DFT results

PET-OMat-S (machine-learned potential) gives HfN3NbTi (space group P-3m1) (-3% uniaxial strain along [0001]) a strain energy of 7.815 meV per atom and a uniaxial stress (tension positive) of -7.806 GPa. r2SCAN+rVV10 predicts that ordered GeS0.25Te0.75 (space group Pm) (+3% biaxial strain in the (010) plane) has a strain energy of 9.578 meV per atom and a half-trace of the in-plane stress tensor (compression negative) of 1.905 GPa. SevenNet-0 (machine-learned potential) gives ordered SnGe0.5Si1.5N4 (space group Pm) (+1.2% uniaxial strain along [001]) a strain energy of 0.809 meV per atom and a uniaxial stress (tension positive) of 1.750 GPa. PBE predicts that Fe2NiPt (space group P2/m) (+1.5% biaxial strain in the (001) plane, other dimensions held) (remark: doubtful) has a strain energy of 7.699 meV per atom. PBEsol gives OI-hafnium oxide (+0.8% biaxial strain in the (001) plane) a strain energy of 1.893 meV per atom and a half-trace of the in-plane stress tensor (compression negative) of 3.596 GPa. AM05 predicts that N2TaTi (space group P4/mmm) (+1% biaxial strain in the (001) plane) (remark: doubtful) has a strain energy of 4.458 meV per atom. PET-MAD-S 1.6 (machine-learned potential) predicts that Ge4HfNb (space group F222) (+3% biaxial strain in the (001) plane, other dimensions held) has a strain energy of 21.12 meV per atom and a half-trace of the in-plane stress tensor (compression negative) of 6.247 GPa. PET-OMAD-S (machine-learned potential) gives Al3AsPSb (space group P3m1) (+1.5% shear strain between [0001] and [11-20]) a strain energy of 0.505 meV per atom and a τ of 0.448 GPa.